DFT-r2SCAN predicts that Sn on Ga's site next to interstitial O in InGaZnO4 (P2/m) (Ga and Zn ordered in rows, charge -1) (remark: such values missed their lab check) has an O 1s binding energy shift relative to defect-free bulk in the initial-state approximation (single atom 1.0 Å from the defect centre) of -2.30 eV, an oxygen 1s initial-state core-level shift (CLS) in binding energy with respect to the pristine crystal, for the one atom with the lower value among 2 inequivalent types 2.1 Å from the center of the defect of -0.99 eV, an initial-state O 1s core-level binding energy shift relative to the pristine crystal for an atom 2.1 Å from the defect center (higher value of 2 inequivalent site types at that distance) of -0.93 eV, an O 1s binding energy shift relative to defect-free bulk in the initial-state approximation (single atom 2.2 Å from the defect centre) of -0.18 eV, an O 1s binding energy shift relative to defect-free bulk in the initial-state approximation (single atom 2.6 Å from the defect centre) of -0.13 eV and an O 1s binding energy shift relative to defect-free bulk in the initial-state approximation (single atom 3.0 Å from the defect centre) of -0.01 eV.
DFT-r2SCAN gives interstitial C in alpha-quartz SiO2 (defect charge of -2) (remark: such values missed their lab check) an O 1s binding energy shift relative to defect-free bulk in the initial-state approximation (single atom 0.7 Å from the defect centre) of -3.56 eV, an O 1s binding energy shift relative to defect-free bulk in the initial-state approximation (single atom 2.7 Å from the defect centre) of -2.44 eV, an oxygen 1s initial-state core-level shift (CLS) in binding energy with respect to the pristine crystal, for the one atom with the lower value among 2 inequivalent types 2.8 Å from the center of the defect of -2.52 eV, an initial-state O 1s core-level binding energy shift relative to the pristine crystal for an atom 2.8 Å from the defect center (higher value of 2 inequivalent site types at that distance) of -1.95 eV, an oxygen 1s initial-state core-level shift (CLS) in binding energy with respect to the pristine crystal, for the one atom with the lower value among 2 inequivalent types 3.0 Å from the center of the defect of -2.45 eV and an initial-state O 1s core-level binding energy shift relative to the pristine crystal for an atom 3.0 Å from the defect center (higher value of 2 inequivalent site types at that distance) of -2.12 eV.
DFT-r2SCAN gives a Ge–C defect pair (Ge_{Al}–C_{O}) in corundum (Al2O3) (defect charge of -1) (remark: such values missed their lab check) an O 1s binding energy shift relative to defect-free bulk in the initial-state approximation (single atom 3.0 Å from the defect centre) of -0.52 eV, an O 1s binding energy shift relative to defect-free bulk in the initial-state approximation (single atom 3.1 Å from the defect centre) of -0.61 eV, an O 1s binding energy shift relative to defect-free bulk in the initial-state approximation (single atom 3.4 Å from the defect centre) of -0.84 eV and an O 1s binding energy shift relative to defect-free bulk in the initial-state approximation (single atom 3.5 Å from the defect centre) of -0.78 eV.
DFT-r2SCAN gives a vacancy–Ga defect pair (V_{O}–Ga_{In}) in c-In2O3 (q = +2, 6-fold coordinated In site, host In–O bond lengths 2.13–2.23 Å) (remark: such values missed their lab check) an O 1s ΔBE (initial state, defective minus perfect crystal, 2-atom average at 3.4 Å from the defect center) of 0.79 eV, an O 1s binding energy shift relative to defect-free bulk in the initial-state approximation (single atom 3.8 Å from the defect centre) of 0.92 eV and an O 1s ΔBE (initial state, defective minus perfect crystal, 2-atom average at 4.3 Å from the defect center) of 0.70 eV.
DFT-r2SCAN predicts that In on Hf's site next to a vacancy of O in monoclinic HfO2 (P21/c) (charge +1, on the O site with 3 Hf at 2.04 to 2.14 Å) (remark: such values missed their lab check) has an O 1s binding energy shift relative to defect-free bulk in the initial-state approximation (single atom 4.5 Å from the defect centre) of 0.45 eV and an O 1s binding energy shift relative to defect-free bulk in the initial-state approximation (single atom 5.1 Å from the defect centre) of 0.64 eV.
DFT-r2SCAN gives As on Ge's site in rutile GeO2 (P42/mnm) (charge +1) (remark: such values missed their lab check) an O 1s ΔBE (initial state, defective minus perfect crystal, 4-atom average at 1.8 Å from the defect center) of 0.85 eV, an O 1s ΔBE (initial state, defective minus perfect crystal, 2-atom average at 1.9 Å from the defect center) of 0.75 eV, a Ge 2p ΔBE (initial state, defective minus perfect crystal, 2-atom average at 2.9 Å from the defect center) of 0.45 eV, an O 1s ΔBE (initial state, defective minus perfect crystal, 4-atom average at 3.3 Å from the defect center) of 0.29 eV and an O 1s ΔBE (initial state, defective minus perfect crystal, 3-atom average at 3.4 Å from the defect center) of 0.33 eV.
DFT-r2SCAN gives a vacancy on the O sublattice in monoclinic Ga2O3 (q = 0, 3-fold coordinated O site, host O–Ga bond lengths 1.84–1.94 Å) (remark: such values missed their lab check) an O 1s binding energy shift relative to defect-free bulk in the initial-state approximation (single atom 2.7 Å from the defect centre) of 0.12 eV, an O 1s ΔBE (initial state, defective minus perfect crystal, 2-atom average at 2.8 Å from the defect center) of 0.27 eV, a mean initial-state O 1s binding energy shift from the pristine crystal for 2 atoms at 2.9 Å from the defect centre, 3rd highest in value of 3 inequivalent sets there of -0.26 eV, a mean initial-state O 1s binding energy shift from the pristine crystal for 2 atoms at 2.9 Å from the defect centre, 2nd highest in value of 3 inequivalent sets there of -0.09 eV, an initial-state ΔE_B(O 1s) w.r.t. perfect crystal (mean of 2 atoms at r = 2.9 Å from defect center, highest-valued of 3 site types at this r) of 0.22 eV and an oxygen 1s initial-state chemical shift in binding energy, referenced to the perfect lattice and averaged over the 2 atoms in the lower-valued of 2 distinct sets lying 3.0 Å from the centre of the defect of -0.26 eV.
DFT-r2SCAN gives a vacancy–Al defect pair (V_{O}–Al_{Zr}) in monoclinic ZrO2 (P2_1/c) (q = +1, 3-fold coordinated O site, host O–Zr bond lengths 2.05–2.16 Å) (remark: such values missed their lab check) an O 1s binding energy shift relative to defect-free bulk in the initial-state approximation (single atom 5.0 Å from the defect centre) of 0.38 eV, an O 1s binding energy shift relative to defect-free bulk in the initial-state approximation (single atom 5.1 Å from the defect centre) of 0.38 eV and an O 1s binding energy shift relative to defect-free bulk in the initial-state approximation (single atom 5.3 Å from the defect centre) of 0.48 eV.
DFT-r2SCAN gives a H–Al defect pair (H_{i}–Al_{Hf}) in ZrHfO4 (Pc) (0 charge state, polar o-phase, Hf and Zr ordered on alternate (001) planes) (remark: such values missed their lab check) an O 1s binding energy shift relative to defect-free bulk in the initial-state approximation (single atom 1.1 Å from the defect centre) of 1.09 eV, an O 1s binding energy shift relative to defect-free bulk in the initial-state approximation (single atom 2.0 Å from the defect centre) of -0.26 eV, an O 1s binding energy shift relative to defect-free bulk in the initial-state approximation (single atom 2.2 Å from the defect centre) of -0.42 eV, an oxygen 1s initial-state core-level shift (CLS) in binding energy with respect to the pristine crystal, for the one atom with the lower value among 2 inequivalent types 2.4 Å from the center of the defect of -0.31 eV, an initial-state O 1s core-level binding energy shift relative to the pristine crystal for an atom 2.4 Å from the defect center (higher value of 2 inequivalent site types at that distance) of -0.20 eV and an O 1s binding energy shift relative to defect-free bulk in the initial-state approximation (single atom 2.5 Å from the defect centre) of -0.19 eV.
DFT-r2SCAN predicts that a Mg–F defect pair (Mg_{Zn}–F_{O}) in ZnO (defect charge of +1) (remark: such values missed their lab check) has an O 1s ΔBE (initial state, defective minus perfect crystal, 3-atom average at 2.4 Å from the defect center) of 0.16 eV, an O 1s binding energy shift relative to defect-free bulk in the initial-state approximation (single atom 3.0 Å from the defect centre) of 0.54 eV, an O 1s ΔBE (initial state, defective minus perfect crystal, 2-atom average at 3.4 Å from the defect center) of 0.53 eV and an O 1s ΔBE (initial state, defective minus perfect crystal, 2-atom average at 3.9 Å from the defect center) of 0.54 eV.
DFT-r2SCAN predicts that W replacing Ti in rutile TiO2 (P4_2/mnm) (defect charge of +2) (remark: such values missed their lab check) has an oxygen 1s initial-state core-level shift (CLS) in binding energy with respect to the pristine crystal, for the one atom with the lower value among 2 inequivalent types 1.9 Å from the center of the defect of 0.30 eV, a mean O 1s BE shift vs. defect-free bulk in the initial-state approximation (4 atoms 1.9 Å from the defect centre, higher-valued of 2 groups at this distance) of 0.44 eV, an O 1s binding energy shift relative to defect-free bulk in the initial-state approximation (single atom 2.0 Å from the defect centre) of 0.22 eV, an oxygen 1s initial-state chemical shift in binding energy, referenced to the perfect lattice and averaged over the 4 atoms in the lower-valued of 2 distinct sets lying 3.5 Å from the centre of the defect of -0.10 eV, a mean O 1s BE shift vs. defect-free bulk in the initial-state approximation (3 atoms 3.5 Å from the defect centre, higher-valued of 2 groups at this distance) of -0.05 eV and an O 1s ΔBE (initial state, defective minus perfect crystal, 2-atom average at 4.6 Å from the defect center) of 0.13 eV.
DFT-r2SCAN gives a Zn–Ta defect pair (Zn_{Sn}–Ta_{Sn}) in tetragonal rutile SnO2 (defect charge of -1) (remark: such values missed their lab check) an O 1s ΔBE (initial state, defective minus perfect crystal, 2-atom average at 1.4 Å from the defect center) of -0.39 eV, an O 1s ΔBE (initial state, defective minus perfect crystal, 2-atom average at 2.5 Å from the defect center) of -0.86 eV, an O 1s ΔBE (initial state, defective minus perfect crystal, 2-atom average at 2.6 Å from the defect center) of -0.15 eV, an O 1s ΔBE (initial state, defective minus perfect crystal, 2-atom average at 3.4 Å from the defect center) of -1.13 eV, an O 1s ΔBE (initial state, defective minus perfect crystal, 2-atom average at 3.5 Å from the defect center) of -0.30 eV and an O 1s ΔBE (initial state, defective minus perfect crystal, 2-atom average at 3.9 Å from the defect center) of -0.30 eV.